{"formula": "PbGe₃", "sg": "C2/m, no. 12", "xc": "PBEsol", "mean bond length between the Pb site and its 4 nearest neighbours [Å]": 2.724}
{"formula": "PbSi₃", "sg": "C2/m, no. 12", "xc": "r2SCAN", "mean bond length between the Pb site and its 4 nearest neighbours [Å]": 2.706}
{"formula": "Mg₃Pb₅Se₂Te₆", "sg": "Cm, no. 8", "xc": "LDA", "mean bond length between the Pb site and its 4 nearest neighbours [Å]": 3.104}
{"formula": "PbSnO3", "sg": "C2/m", "xc": "PBE", "mean bond length between the Pb site and its 4 nearest neighbours [Å]": 2.497}
{"formula": "Pb₂GeSi₅", "sg": "Cm, no. 8", "xc": "PBEsol", "mean bond length between the Pb site and its 4 nearest neighbours [Å]": 2.671}
{"formula": "Pb₄SiGe₃", "sg": "Pm, no. 6", "xc": "PBE", "mean bond length between the Pb site and its 4 nearest neighbours [Å]": 2.896}
{"formula": "Pb₂Si₃C₅", "sg": "Cm, no. 8", "xc": "PBE", "mean bond length between the Pb site and its 4 nearest neighbours [Å]": 2.257}
{"formula": "PbSi₂", "sg": "C2/m, no. 12", "xc": "PBE", "mean bond length between the Pb site and its 4 nearest neighbours [Å]": 2.761}
{"formula": "Pb₃GeSi₂N₈", "sg": "Pm, no. 6", "xc": "PBEsol", "mean bond length between the Pb site and its 4 nearest neighbours [Å]": 2.144}